formula  space group  case  functional  result
rhombohedral Na₂ZrTeO₆  R3̄, rhombohedral  vanadium-for-Zr substitution, substitution level 1/4  DD-RSH-CAM  theoretical E_gap (HOMO-LUMO) 5.030 eV; total magnetization of the cell 1 Bohr magnetons; maximum site-projected spin moment 0.996 Bohr magnetons
monoclinic GaAl₄B₃P₈  Cm, monoclinic  neutral vacant P site (VP) (site 5 of 6), supercell of 32 atoms  DFT-LDA  theoretical E_gap (HOMO-LUMO) 0.000 eV
monoclinic SnSiGe₂  Pm, monoclinic  -  vdW-DF3-opt2  theoretical E_gap (HOMO-LUMO) 0.000 eV
Fr2MgS2  Ibam  neutral Mg interstitial, 30-atom cell  HLE17  theoretical E_gap (HOMO-LUMO) 1.766 eV
trigonal Hf₅S₈Se₂  P3m1, trigonal  P-for-S substitution (PS) (site 6 of 8), substitution level 1/24  rev-vdW-DF2  theoretical E_gap (HOMO-LUMO) 0.000 eV
monoclinic In₃Ga₂As₄Sb  Cm, monoclinic  neutral Ga antisite on the In site (GaIn) (site 2 of 3), supercell of 30 atoms  DFT (PBEsol)  theoretical E_gap (HOMO-LUMO) 0.000 eV
Ge11Si  R3  neutral Ge vacancy (site 6 of 7), 48-atom cell  HSE06 hybrid DFT  theoretical E_gap (HOMO-LUMO) 0.000 eV
orthorhombic GeSi₁₃  Imm2, orthorhombic  neutral vacant Si site (VSi) (site 6 of 7), supercell of 70 atoms  r2SCAN meta-GGA  theoretical E_gap (HOMO-LUMO) 0.066 eV